Calculated properties

Formula	Functional	d(C_ads–Ir_surf), shortest [Å]	Maximum C-C bond length within the adsorbate [Å]
CH3CH2CH2C on Ir(100)	rev-vdW-DF2	2.16	1.54